First-principles data

r²SCAN+rVV10 gives cubic Fe(110) with a tetragonal MgF2(101) overlayer (remark: an idealized interface; this method failed its lab check) a static (relaxed-ion) inverse interfacial capacitance of -2.3 m²/F and a static EOT adder with relaxed ions of -0.8 Å.
r²SCAN+rVV10 predicts that fcc Rh(111) with a trigonal La2O3(0001) overlayer (remark: an idealized interface; this method failed its lab check) has a static (relaxed-ion) inverse interfacial capacitance of -0.1 m²/F and a static EOT adder with relaxed ions of 0.0 Å.
r²SCAN+rVV10 gives cubic Fe(100) with an orthorhombic LaYO3(100) overlayer (remark: an idealized interface; this method failed its lab check) a static (relaxed-ion) inverse interfacial capacitance of -0.2 m²/F and a static EOT adder with relaxed ions of -0.1 Å.
r²SCAN+rVV10 predicts that R-3c LaAlO3(01-12) on Fm-3m Cu(100) (remark: an idealized interface; this method failed its lab check) has a static (relaxed-ion) inverse interfacial capacitance of 2.2 m²/F and a static EOT adder with relaxed ions of 0.8 Å.
r²SCAN+rVV10 gives fcc Pt(110) with a cubic HfO2(110) (distorted by relaxation) overlayer, which rearranged (remark: it rests on a soft mode; an idealized interface; this method failed its lab check) a static (relaxed-ion) inverse interfacial capacitance of -0.5 m²/F and a static EOT adder with relaxed ions of -0.2 Å.
r²SCAN+rVV10 predicts that tetragonal WSi2(001) with a ferroelectric orthorhombic HfO2(100) overlayer (remark: an idealized interface; this method failed its lab check) has a static (relaxed-ion) inverse interfacial capacitance of 0.2 m²/F and a static EOT adder with relaxed ions of 0.1 Å.
r²SCAN+rVV10 predicts that Fm-3m CaF2(110) on Im-3m Ta(110) (remark: an idealized interface; this method failed its lab check) has a static (relaxed-ion) inverse interfacial capacitance of -1.7 m²/F and a static EOT adder with relaxed ions of -0.6 Å.
r²SCAN+rVV10 gives fcc Ag(110) with an orthorhombic LaScO3(001) overlayer (remark: an idealized interface; this method failed its lab check) a static (relaxed-ion) inverse interfacial capacitance of 0.8 m²/F and a static EOT adder with relaxed ions of 0.3 Å.
r²SCAN+rVV10 predicts that cubic RuAl(100) with a hexagonal AlN(10-10) overlayer (remark: an idealized interface; this method failed its lab check) has a static (relaxed-ion) inverse interfacial capacitance of -1.5 m²/F and a static EOT adder with relaxed ions of -0.5 Å.
r²SCAN+rVV10 predicts that cubic CoSi2(111) with a cubic ZrO2(111) overlayer (remark: it rests on a soft mode; an idealized interface; this method failed its lab check) has a static (relaxed-ion) inverse interfacial capacitance of -0.5 m²/F and a static EOT adder with relaxed ions of -0.2 Å.
r²SCAN+rVV10 gives 1L-WSe2 with an orthorhombic SrHfO3(001) overlayer (remark: an idealized interface; this method failed its lab check) a static (relaxed-ion) inverse interfacial capacitance of 5.4 m²/F and a static EOT adder with relaxed ions of 1.9 Å.
r²SCAN+rVV10 gives bcc W(110) with a cubic SrF2(111) overlayer (remark: an idealized interface; this method failed its lab check) a static (relaxed-ion) inverse interfacial capacitance of -2.5 m²/F and a static EOT adder with relaxed ions of -0.9 Å.